{"compound": "SrPbHfTiO6", "space_group": "I-4", "system": "+2% (100) biaxial strain, out-of-plane dimension fixed", "method": "PBE", "remark": "doubtful", "hole effective mass (harmonic mean over directions) [mₑ]": 1.477, "ΔE vs. the undeformed cell [meV per atom]": 8.260, "mean in-plane normal stress in the tension-positive convention [GPa]": 4.130}
{"compound": "In3AlB2P6", "space_group": "Cm", "method": "PBE", "hole effective mass (harmonic mean over directions) [mₑ]": 0.224}
{"compound": "SrCaO2", "space_group": "P-6m2", "method": "PBE", "hole effective mass (harmonic mean over directions) [mₑ]": 0.828, "isotropic shear modulus μ (Hill approximation) [GPa]": 45.56, "VRH Young's modulus [GPa]": 116.5, "C11 [GPa]": 159.7, "C12 [GPa]": 66.46}
{"compound": "hexagonal BN", "system": "-1% uniaxial deformation along [11-20]", "method": "r2SCAN", "remark": "doubtful", "hole effective mass (harmonic mean over directions) [mₑ]": 0.980}
{"compound": "Cu4TiS4", "space_group": "I-42m", "system": "-1.5% (001) biaxial strain", "method": "PBEsol", "hole effective mass (harmonic mean over directions) [mₑ]": 1.326, "ΔE vs. the undeformed cell [meV per atom]": 3.324, "mean in-plane normal stress in the tension-positive convention [GPa]": -2.029}
{"compound": "TiSiO4", "space_group": "P-3m1", "system": "at 4 GPa", "method": "LDA", "hole effective mass (harmonic mean over directions) [mₑ]": 1.058}
{"compound": "MgZnSn2O6", "space_group": "Pmc21", "method": "PBE", "remark": "doubtful", "hole effective mass (harmonic mean over directions) [mₑ]": 2.901}
{"compound": "TiSiC2", "space_group": "P3m1", "method": "PBE", "hole effective mass (harmonic mean over directions) [mₑ]": 1.736}
{"compound": "K2ZrO3", "space_group": "Pnma", "system": "strained +6.75% in shear between [001] and [010]", "method": "PBEsol", "hole effective mass (harmonic mean over directions) [mₑ]": 2.355, "ΔE vs. the undeformed cell [meV per atom]": 4.901, "shear stress τ [GPa]": 1.304}
{"compound": "ZnGeCS", "space_group": "Pmm2", "method": "WC", "remark": "doubtful: the gap is so narrow that the bands may be inverted", "hole effective mass (harmonic mean over directions) [mₑ]": 0.569}
{"compound": "W2S3Se", "system": "sheet", "method": "PBE", "hole effective mass (harmonic mean over directions) [mₑ]": 0.429}
{"compound": "Li2VNbO6", "space_group": "R-3", "system": "in the Li2TaNbO6 lattice", "method": "r2SCAN", "remark": "doubtful", "hole effective mass (harmonic mean over directions) [mₑ]": 2.627}